| compound | symmetry | case | method | remark | result |
|---|---|---|---|---|---|
| cubic Fe₁₁AgGe₄ | #215 | - | MGGAC | - | density of electronic states g(E) within roughly 0.4 eV on either side of the Fermi level 0.627 states/eV per atom; spin polarization ratio near the Fermi energy -47.49 %; maximum local spin moment 2.818 μB |
| Si5C3 | P3m1 | neutral C interstitial, 32-atom cell | GFN1-xTB (tight binding) | - | density of electronic states g(E) within roughly 0.4 eV on either side of the Fermi level 0.176 states/eV per atom |
| Au3Ag4Sn2 | C2/m | neutral Au vacancy (next to 6 Ag, 3 Au and 3 Sn), 36-atom cell | r²SCAN | - | density of electronic states g(E) within roughly 0.4 eV on either side of the Fermi level 0.301 states/eV per atom |
| monoclinic Li₂CuRhO₄ | #10 | neutral Li_Rh, cell size N_atoms = 32 | r2SCAN+D3(BJ) | doubtful: the cells may be in different spin or electronic states, so their differences needn't come from the stated change | density of electronic states g(E) within roughly 0.4 eV on either side of the Fermi level 0.276 states/eV per atom; spin polarization ratio near the Fermi energy -64.10 % |
| tetragonal NbAu₂Zn₃ | #123 | neutral Nᵢ, cell size N_atoms = 24 | r2SCAN+SOC | - | density of electronic states g(E) within roughly 0.4 eV on either side of the Fermi level 0.385 states/eV per atom |
| monoclinic GeSnS₂Te₂ | #12 | - | vdW-DF-C09 | - | density of electronic states g(E) within roughly 0.4 eV on either side of the Fermi level 0.420 states/eV per atom |
| trigonal Nb₄Ga₂BC | #162 | - | BEEF-vdW | - | density of electronic states g(E) within roughly 0.4 eV on either side of the Fermi level 0.382 states/eV per atom |
| LaSc2Zn | P4/mmm | neutral La-on-Sc antisite, 32-atom cell | GGA-PBEsol | - | density of electronic states g(E) within roughly 0.4 eV on either side of the Fermi level 1.165 states/eV per atom |